Calculated properties

When Nb₄TiCN₄ [R3m, rhombohedral] is calculated with PET-OMat-S (machine-learned potential), the average volume per atom is 10.9 Å³ per atom.